Simulation summary

DD-PBE0 on HSE06 geometries run on monoclinic hafnium dioxide, Cr incorporated on the Hf sublattice (CrHf), charge +2, spin 1, about C1 symmetry, nucleus: Hf with 7 O at 2.01 to 2.29 Å, 3.93 Å from the atom with the most spin (remark: hardly checked against measurements for such a metal; a lower, rearranged state exists; the isotropic part lacks core polarization) finished: isotropic ¹⁷⁷Hf hyperfine coupling a = -8.81 MHz, axial ¹⁷⁷Hf hyperfine coupling b (A∥ = a + 2b) = 0.28 MHz